DFT results

[BEEF-vdW] CaAu2In [P63/mmc]: average DOS within approximately ±0.4 eV of the Fermi level = 0.432 states/eV per atom
[HSE06] Sr3HfNb2O9 [P4/mmm], neutral Sr vacancy (site 2 of 2), 30-atom cell: average DOS within approximately ±0.4 eV of the Fermi level = 0.155 states/eV per atom
[r2SCAN] AuCu5 [Cmmm], neutral Vac_Cu center (site 1 of 3), periodic cell with 36 atoms: average DOS within approximately ±0.4 eV of the Fermi level = 0.288 states/eV per atom
[PBEsol] TiMoAl6 [P4/mmm], Ge_Al center (next to 8 Al and 4 Ti), 1-in-24 replacement: average DOS within approximately ±0.4 eV of the Fermi level = 0.403 states/eV per atom
[PBEsol] ScHf3Al8 [P3m1], neutral Al vacancy (site 3 of 4), 36-atom cell: average DOS within approximately ±0.4 eV of the Fermi level = 0.535 states/eV per atom
[LDA] Cu2Cr3SbS8 [R-3m], Ag_Cu center, 1-in-4 replacement: average DOS within approximately ±0.4 eV of the Fermi level = 0.419 states/eV per atom, spin polarization near the Fermi level = 58.32 %, net magnetic moment of the simulation cell (spin only) = 15.18 μB, max. atomic spin moment m_s = 2.559 μB
[optB88-vdW] MgRh2 [Fd-3m]: average DOS within approximately ±0.4 eV of the Fermi level = 1.086 states/eV per atom
[r2SCAN+SOC] VMo4GeSi2 [C2/c]: average DOS within approximately ±0.4 eV of the Fermi level = 0.552 states/eV per atom
[LDA] V3Cr4 [R-3]: average DOS within approximately ±0.4 eV of the Fermi level = 0.853 states/eV per atom
[HSE06] Co6SiGe2 [P-62m], Ga_Ge center, 1-in-6 replacement (remark: doubtful: the cell isn't fully relaxed): average DOS within approximately ±0.4 eV of the Fermi level = 0.194 states/eV per atom, spin polarization near the Fermi level = 48.34 %, net magnetic moment of the simulation cell (spin only) = 29 μB, max. atomic spin moment m_s = 1.973 μB
[optPBE-vdW] IrPd3Ni4Si8 [Cm]: average DOS within approximately ±0.4 eV of the Fermi level = 0.301 states/eV per atom
[PBEsol] Sc2ZrGaN [P4/mmm], neutral Vac_Ga center, periodic cell with 40 atoms: average DOS within approximately ±0.4 eV of the Fermi level = 0.583 states/eV per atom
[r2SCAN+SOC] La2Pd4InSi3 [P-4m2], Pt_Pd center (site 3 of 3), 1-in-16 replacement: average DOS within approximately ±0.4 eV of the Fermi level = 0.526 states/eV per atom
[SOGGA11] MnFe2Si [Fm-3m]: average DOS within approximately ±0.4 eV of the Fermi level = 0.922 states/eV per atom, spin polarization near the Fermi level = 79.88 %, max. atomic spin moment m_s = 2.491 μB
[r2SCAN] HfCo2Ga [Fm-3m], neutral Co-on-Hf antisite, 32-atom cell: average DOS within approximately ±0.4 eV of the Fermi level = 0.435 states/eV per atom, spin polarization near the Fermi level = 32.07 %, net magnetic moment of the simulation cell (spin only) = 13.07 μB, max. atomic spin moment m_s = 2.198 μB
[r2SCAN] Nb2RuCo3 [P63/mmc]: average DOS within approximately ±0.4 eV of the Fermi level = 1.142 states/eV per atom, spin polarization near the Fermi level = -14.31 %, max. atomic spin moment m_s = 1.592 μB